Computed values

cyclo[C(CH(CH3)2)CH2CH2CH(CH3)CHCH](ads) → cyclo[C(CH(CH3)2)CH2CH2C(CH3)CHCH](ads) + H(ads) on Ru(0001)
functional: rev-vdW-DF2
C-H distance in the transition state (breaking bond): 1.45 Å
magnitude of the transition state's imaginary frequency (rigid slab): 723 cm-1
net Bader charge on the adsorbate in the transition state: -0.28 e
zero-point correction to the forward barrier: -0.11 eV

the reaction CH3CCHCCH* + O* → CH2CCHCCH* + OH* on Mo(321)
functional: rev-vdW-DF2
C-H distance in the transition state (breaking bond): 1.61 Å
H-O distance in the transition state (forming bond): 1.16 Å
magnitude of the transition state's imaginary frequency (rigid slab): 1112 cm-1
net Bader charge on the adsorbate in the transition state: -2.62 e
zero-point correction to the forward barrier: -0.12 eV

reaction Rh(acac)(cod)* → Rh(CH3C(O)CHC(CH2)O)(cod)* + H* on Rh(111) precovered with 5.1 H per nm², 1.57 nm² cell, acac: acetylacetonate, cod: 1,5-cyclooctadiene
functional: rev-vdW-DF2
C-H distance in the transition state (breaking bond): 1.40 Å
magnitude of the transition state's imaginary frequency (rigid slab): 684 cm-1
net Bader charge on the adsorbate in the transition state: -0.24 e
zero-point correction to the forward barrier: -0.15 eV

reaction CH2CHC* + O* → CHCHC* + OH* on the Ir(111) surface
functional: rev-vdW-DF2
C-H distance in the transition state (breaking bond): 1.37 Å
H-O distance in the transition state (forming bond): 1.25 Å
magnitude of the transition state's imaginary frequency (rigid slab): 1497 cm-1
net Bader charge on the adsorbate in the transition state: -0.99 e
zero-point correction to the forward barrier: -0.15 eV